In4N2PSb (Amm2, No. 38) was studied in r2SCAN-L, where its N(E) within ~0.4 eV of E_F equals 0.174 states/eV per atom.
Within PET-MAD-S 1.6 (machine-learned potential), the ordered BaS0.25Se0.75(11-20) surface (R-3m, No. 166) (4.6 Å thin film) is found to have a surface energy σ of 0.58 J/m².
Within DFT-PBEsol, the CoGe2Nb(100) surface (P4/nmm, No. 129) (5.5 Å thin film) is found to have a N(E) within ~0.2 eV of E_F of 0.770 states/eV per atom.
Within DFT-HSE06, the (110) surface of Pd2AuBi (Fm-3m) (4.6 Å film) (remark: doubtful: it includes the strain energy of another functional's geometry) is found to have a surface energy σ of 0.84 J/m².